A surface O atom (bonded to Si, and to Fe of the adsorbate; 0.4 Å below the adsorbate-free surface's top heavy atom) beside the adsorbed product of the step O-Fe(C5H5)* + H2S → O-Fe(SH)* + CpH (earlier: FeCp2 binds at O-H and loses Cp as CpH) on OH-terminated α-cristobalite SiO2(101) bearing 4.9 single Si–OH groups per square nanometer (adsorbate coverage of 0.61 per nm²) was studied in r2SCAN+rVV10 (remark: the product may have lower forms), where its internuclear distance of the oxygen-silicon bond equals 1.60 angstrom and its d(O–Fe_ads) equals 1.82 angstrom.